Computed values

r2SCAN predicts that interstitial C diffusion in WSi2 (I4/mmm, No. 139) (highest saddle on the diffusion path lying in the (001) plane, nearest neighbours of C: 2 Si, 2 W, host Si displaced from lattice positions) has a shortest C-Si interatomic distance of 1.72 Å, a shortest C-W interatomic distance of 2.03 Å, a C offset from the closest perfect-lattice Si position (a vacancy) of 1.01 Å and a jump length λ of the carbon atom of 1.16 Å.